Au3Na2KSbAs (R3m) by DFT (PBEsol) → V/N 24.5 Å^3/atom
Ru4V3Sc (P4/mmm) by HSE06 hybrid DFT → V/N 13.8 Å^3/atom
PdPt2NiV2 (Pmm2) by DFT (PBEsol) → V/N 13.4 Å^3/atom
Al5Si (Cmmm) by r2SCAN meta-GGA → V/N 15.4 Å^3/atom